{"compound": "V4WC4O", "space_group": "R-3m", "method": "PET-MAD-S 1.6 (machine-learned potential)", "C44 [GPa]": 127.9, "isotropic Poisson ratio (VRH)": 0.293, "aggregate compressional wave velocity VP [km s⁻¹]": 7.350, "shear sound speed (polycrystalline) [km s⁻¹]": 3.979, "elastic-constant Debye temperature TD [K]": 628.2}
{"compound": "NbRh2", "space_group": "I4/mmm", "method": "MACE-MPA-0 (machine-learned potential)", "C44 [GPa]": 91.08, "isotropic Poisson ratio (VRH)": 0.347, "aggregate compressional wave velocity VP [km s⁻¹]": 5.457, "shear sound speed (polycrystalline) [km s⁻¹]": 2.638, "elastic-constant Debye temperature TD [K]": 354.0}
{"compound": "Sc3FeS6", "space_group": "R-3", "method": "r2SCAN", "C44 [GPa]": 30.88, "maximum atom-resolved spin moment [Bohr magnetons]": 3.891, "isotropic Poisson ratio (VRH)": 0.328, "aggregate compressional wave velocity VP [km s⁻¹]": 6.287, "shear sound speed (polycrystalline) [km s⁻¹]": 3.178, "elastic-constant Debye temperature TD [K]": 386.2}
{"compound": "Lu3InN2", "space_group": "P6_3/mmc", "method": "PET-OMat-S (machine-learned potential)", "C44 [GPa]": 65.16, "isotropic Poisson ratio (VRH)": 0.218, "aggregate compressional wave velocity VP [km s⁻¹]": 4.401, "shear sound speed (polycrystalline) [km s⁻¹]": 2.642, "elastic-constant Debye temperature TD [K]": 335.5}